First-principles data

DFT-PBEsol gives TiTa6W (space group No. 160) an Allen–Dynes logarithmic average frequency of 14.1 meV, a clean-limit London penetration depth of 48 nm, an intrinsic coherence length ξ_0 of 35 nm, a Fermi-surface variation of the superconducting energy gap Δ of 24 % and a product λ⟨ω²⟩ of EPC constant and mean square phonon frequency of 236 meV². DFT-r2SCAN gives BaPdHg (space group No. 194) a net magnetization of 0.0 μB/atom.